DFT results

Compound; Space group; System; Method; Result; experimental value
La2O2S; C2/m; under +1.2% of biaxial strain in the (10-10) plane; DFT (PBEsol); "computed max. energy gap near E_F 2.913 eV; computed ε(lowest unoccupied) − ε(highest occupied) 2.913 eV"; -
marcasite-type ruthenium diphosphide; Pnnm, no. 58; -; PBEsol0; "computed max. energy gap near E_F 1.787 eV; computed ε(lowest unoccupied) − ε(highest occupied) 1.787 eV"; optical gap 1.0 eV (298 K, approximate, sintered sample, diffuse reflectance)
In2GaP3; P3m1, no. 156; -; r2SCAN+D3(BJ); "computed max. energy gap near E_F 0.997 eV; computed ε(lowest unoccupied) − ε(highest occupied) 0.997 eV"; -
SiGe3O8; C2, no. 5; -; HSE06 hybrid DFT; "computed max. energy gap near E_F 5.495 eV; computed ε(lowest unoccupied) − ε(highest occupied) 5.495 eV"; -
Sc2InN3; C2/m, no. 12; neutral V_In, 36-atom simulation cell; DFT (PBEsol); "computed max. energy gap near E_F 1.165 eV; computed ε(lowest unoccupied) − ε(highest occupied) 0.000 eV"; -
Ga2Al2P3As; R3m, no. 160; neutral P_i, 32-atom simulation cell; DFT-LDA; "computed max. energy gap near E_F 0.252 eV; computed ε(lowest unoccupied) − ε(highest occupied) 0.000 eV"; -
Ru4GeSi3; R3, no. 146; neutral V_Ru (next to 1 Ge, 6 Ru and 6 Si), 32-atom simulation cell; HSE06 hybrid DFT; "computed max. energy gap near E_F 0.611 eV; computed ε(lowest unoccupied) − ε(highest occupied) 0.000 eV"; -
CdBeSeTe; P3m1; Sb substituting for Te, 1 in 9; PBE0; "computed max. energy gap near E_F 1.492 eV; computed ε(lowest unoccupied) − ε(highest occupied) 0.856 eV; maximum site-projected spin moment 0.163 μ_B"; -
diamond (carbon); -; B_C, 1/54 substitution; DFT (PBEsol); "computed max. energy gap near E_F 3.796 eV; computed ε(lowest unoccupied) − ε(highest occupied) 0.000 eV"; undoped C (diamond, Fd-3m): band gap 5.48 eV (0 K)
Ge3Si3N8; Pm; Sb substituting for Ge (site 2 of 3), 1 in 6; HSE03; "computed max. energy gap near E_F 1.865 eV; computed ε(lowest unoccupied) − ε(highest occupied) 0.709 eV; total spin moment per cell 0.997 μ_B; maximum site-projected spin moment 0.217 μ_B"; -
4H-silicon carbide; -; N_C (site 2 of 2), -1% biaxial strain in the (0001) plane, 1/16 doping; PW91; "computed max. energy gap near E_F 1.433 eV; computed ε(lowest unoccupied) − ε(highest occupied) 0.000 eV"; undoped SiC (4H, P63mc): band gap 3.23 eV (300 K)
GeSi2N4; Imma, no. 74; In_Ge, 1/4 substitution; HSE06 hybrid DFT; "computed max. energy gap near E_F 2.162 eV; computed ε(lowest unoccupied) − ε(highest occupied) 0.000 eV"; -